tetragonal dizinc titanate, migration of the O vacancy, ion charge: -2, path: the easiest by HSE06 on a learned potential's paths -> migration energy 0.89 eV
zinc-blende gallium(III) phosphide, S–vacancy pair moving on the P sublattice, 2+ charge state by RPA+ on HSE06's orbitals (remark: The guest and the vacancy have formal charges of one sign, so they may repel, and be kept together only by the definition; The program warned of gap_may_close; this method missed its lab check) -> migration barrier in all three dimensions 2.66 eV
zinc-blende ZnSe, interstitial W (W_i) diffusion, 3+ charge state, unpaired electrons: 3 by HSE06 (remark: this method missed its lab check) -> migration barrier in all three dimensions 1.56 eV
zinc-blende cadmium(II) telluride, Al–vacancy pair moving on the Cd sublattice, 1- charge state by RPA+ on r2SCAN's orbitals (remark: this method missed its lab check) -> migration barrier in all three dimensions 1.74 eV
AlN, Zn migration by the vacancy mechanism, wurtzite, on Al's site, paired with a vacancy of Al, charge -4 by r2SCAN (remark: The guest and the vacancy have formal charges of one sign, so they may repel, and be kept together only by the definition; this method missed its lab check) -> (0 0 1) in-plane migration barrier 2.38 eV
rock-salt magnesia, interstitial F (F_i) diffusion, 1- charge state by RPA+ on r2SCAN's orbitals (remark: this method missed its lab check) -> migration barrier in all three dimensions 0.84 eV
rutile stannic oxide, interstitial Ni (Ni_i) diffusion, 2+ charge state, unpaired electrons: 2 by RPA+ on r2SCAN's orbitals (remark: By the program's test, r2SCAN's top is a crossing of two electronic states, and not a smooth saddle; this method missed its lab check) -> E_m along [0 0 1] 0.78 eV
zinc-blende boron monoarsenide, interstitial Cl (Cl_i) diffusion, 1+ charge state by HSE06 -> energy barrier for three-dimensional migration 1.72 eV